{"compound": "HfRuTi2", "space_group": "P4/mmm", "method": "rev-vdW-DF2", "density of states within about 0.2 eV of the Fermi energy [states/eV per atom]": 1.072, "average electron speed at the Fermi level [10⁵ m/s]": 3.121}
{"compound": "CrFeTa2", "space_group": "Fm-3m", "system": "(001) in-plane biaxial strain of +3%, no out-of-plane cell relaxation", "method": "DFT-PBEsol", "density of states within about 0.2 eV of the Fermi energy [states/eV per atom]": 0.548, "average electron speed at the Fermi level [10⁵ m/s]": 2.658, "strain-induced change in total energy [meV/atom]": 44.84, "direction-averaged in-plane stress σip (positive for tension) [GPa]": 15.94}
{"compound": "AgBaC2", "space_group": "P4/mmm", "method": "WC", "density of states within about 0.2 eV of the Fermi energy [states/eV per atom]": 0.960, "elastic stiffness c11 [GPa]": 172.5, "elastic stiffness c12 [GPa]": 74.60, "elastic stiffness c13 [GPa]": 38.47, "elastic stiffness c33 [GPa]": 94.74, "elastic stiffness c44 [GPa]": 28.70}
{"compound": "NiIr3", "space_group": "Pm-3m", "method": "HSE12s", "remark": "doubtful", "density of states within about 0.2 eV of the Fermi energy [states/eV per atom]": 0.580}
{"compound": "Al3AsGaN3", "space_group": "Cm", "system": "at 4 GPa", "method": "DFT-r2SCAN", "density of states within about 0.2 eV of the Fermi energy [states/eV per atom]": 0.064}
{"compound": "NiPtRu2", "space_group": "P4mm", "method": "DFT (LDA)", "density of states within about 0.2 eV of the Fermi energy [states/eV per atom]": 1.218, "average electron speed at the Fermi level [10⁵ m/s]": 3.774}
{"compound": "MgAl2Te4", "space_group": "I422", "method": "DFT-PBEsol", "density of states within about 0.2 eV of the Fermi energy [states/eV per atom]": 0.084}
{"compound": "MoC (molybdenum monocarbide)", "space_group": "Cmcm", "method": "r2SCAN-L", "density of states within about 0.2 eV of the Fermi energy [states/eV per atom]": 0.518, "average electron speed at the Fermi level [10⁵ m/s]": 5.611}
{"compound": "AlGeSi6", "space_group": "R3", "method": "vdW-DF", "density of states within about 0.2 eV of the Fermi energy [states/eV per atom]": 0.223}
{"compound": "GeScSe3", "space_group": "Cmc21", "method": "DFT-HSE06", "density of states within about 0.2 eV of the Fermi energy [states/eV per atom]": 0.186}
{"compound": "CVW", "space_group": "P31m", "method": "DFT-HSE06", "density of states within about 0.2 eV of the Fermi energy [states/eV per atom]": 0.379}
{"compound": "WRh2Al", "space_group": "P4/mmm", "method": "MN12-L", "remark": "doubtful: the average over energy may be far from the value at the Fermi level itself, and can even change the other way", "density of states within about 0.2 eV of the Fermi energy [states/eV per atom]": 0.273, "average electron speed at the Fermi level [10⁵ m/s]": 6.906}
{"compound": "AuCu4Er", "space_group": "F-43m", "method": "rMS-RPBEl", "density of states within about 0.2 eV of the Fermi energy [states/eV per atom]": 0.950, "spin polarisation near the Fermi level [%]": -39.13, "maximum local spin moment [Bohr magnetons]": 2.726}
{"compound": "BCuMgRh2", "space_group": "P4/mmm", "method": "DFT-PBEsol", "remark": "doubtful", "density of states within about 0.2 eV of the Fermi energy [states/eV per atom]": 0.112}
{"compound": "InGaB3Sb5", "space_group": "Cm", "method": "DFT (LDA)", "density of states within about 0.2 eV of the Fermi energy [states/eV per atom]": 0.059}
{"compound": "L10 IrV", "system": "(100) in-plane biaxial strain of +1%, no out-of-plane cell relaxation", "method": "DFT-r2SCAN", "density of states within about 0.2 eV of the Fermi energy [states/eV per atom]": 1.062, "average electron speed at the Fermi level [10⁵ m/s]": 4.496, "strain-induced change in total energy [meV/atom]": 5.990, "direction-averaged in-plane stress σip (positive for tension) [GPa]": 6.719}
{"compound": "HfSc2Se4", "space_group": "Cmmm", "method": "DFT-PBEsol", "density of states within about 0.2 eV of the Fermi energy [states/eV per atom]": 0.465, "G_Hill [GPa]": 45.76, "VRH Young's modulus [GPa]": 112.4, "polycrystalline Poisson's ratio ν (Hill average)": 0.229, "polycrystalline longitudinal sound velocity [km/s]": 4.496, "S-wave velocity of the polycrystalline material [km/s]": 2.667}
{"compound": "Au3Hf2Rh", "space_group": "P4mm", "system": "under uniaxial strain of +0.5% in the [110] direction", "method": "DFT-PBEsol", "density of states within about 0.2 eV of the Fermi energy [states/eV per atom]": 0.446, "strain-induced change in total energy [meV/atom]": 0.350, "applied uniaxial stress (σ > 0 for tension) [GPa]": 1.335}
{"compound": "Cu6MoNb", "space_group": "P4/mmm", "method": "DFT-r2SCAN", "density of states within about 0.2 eV of the Fermi energy [states/eV per atom]": 0.395}
{"compound": "Sc3Co", "space_group": "P63/mmc", "method": "r2SCAN+rVV10", "density of states within about 0.2 eV of the Fermi energy [states/eV per atom]": 1.426}
{"compound": "Pt5W", "space_group": "P-62m", "system": "at 1.5 GPa", "method": "DFT-PBEsol", "density of states within about 0.2 eV of the Fermi energy [states/eV per atom]": 1.074}
{"compound": "Mo2Ru3Al", "space_group": "P4/mmm", "method": "WC", "density of states within about 0.2 eV of the Fermi energy [states/eV per atom]": 0.912}
{"compound": "CuTaTi", "space_group": "P4/nmm", "method": "GAM", "density of states within about 0.2 eV of the Fermi energy [states/eV per atom]": 1.026}
{"compound": "AsHTi", "space_group": "F-43m", "method": "TM", "density of states within about 0.2 eV of the Fermi energy [states/eV per atom]": 0.694, "average electron speed at the Fermi level [10⁵ m/s]": 2.275}
{"compound": "Au2NbV", "space_group": "P4/mmm", "system": "+1.5% equibiaxial strain in (110)", "method": "HSE03", "density of states within about 0.2 eV of the Fermi energy [states/eV per atom]": 0.747, "average electron speed at the Fermi level [10⁵ m/s]": 3.807, "strain-induced change in total energy [meV/atom]": 2.276, "direction-averaged in-plane stress σip (positive for tension) [GPa]": 3.014}
{"compound": "CGaW2", "space_group": "P63/mmc", "system": "at 3 GPa", "method": "revTPSS", "density of states within about 0.2 eV of the Fermi energy [states/eV per atom]": 0.544}
{"compound": "AsEu2P3Pd4", "space_group": "Amm2", "method": "DFT-HSE06", "density of states within about 0.2 eV of the Fermi energy [states/eV per atom]": 0.314, "spin polarisation near the Fermi level [%]": 6.64, "maximum local spin moment [Bohr magnetons]": 6.909}
{"compound": "BGaTi", "space_group": "P-6m2", "system": "-1% equibiaxial strain in (0001)", "method": "DFT-r2SCAN", "density of states within about 0.2 eV of the Fermi energy [states/eV per atom]": 0.145, "strain-induced change in total energy [meV/atom]": 3.581, "direction-averaged in-plane stress σip (positive for tension) [GPa]": -4.808}
{"compound": "La2N3OY2", "space_group": "Pm", "method": "DFT-HSE06", "density of states within about 0.2 eV of the Fermi energy [states/eV per atom]": 0.164, "G_Hill [GPa]": 93.48, "VRH Young's modulus [GPa]": 232.2, "polycrystalline Poisson's ratio ν (Hill average)": 0.242, "polycrystalline longitudinal sound velocity [km/s]": 6.426, "S-wave velocity of the polycrystalline material [km/s]": 3.749}
{"compound": "P2SbSeY4", "space_group": "P2/m", "method": "DFT-HSE06", "density of states within about 0.2 eV of the Fermi energy [states/eV per atom]": 0.221}
{"compound": "CoLuOP", "space_group": "P4/nmm", "system": "+0.75% equibiaxial strain in (001)", "method": "DFT-r2SCAN", "density of states within about 0.2 eV of the Fermi energy [states/eV per atom]": 0.212, "spin polarisation near the Fermi level [%]": 33.00, "maximum local spin moment [Bohr magnetons]": 0.565, "strain-induced change in total energy [meV/atom]": 1.269, "direction-averaged in-plane stress σip (positive for tension) [GPa]": 1.954}
{"compound": "VFePt2", "space_group": "P4/mmm", "method": "MS0", "remark": "doubtful", "density of states within about 0.2 eV of the Fermi energy [states/eV per atom]": 0.439, "average electron speed at the Fermi level [10⁵ m/s]": 3.942, "spin polarisation near the Fermi level [%]": -61.03, "maximum local spin moment [Bohr magnetons]": 2.983}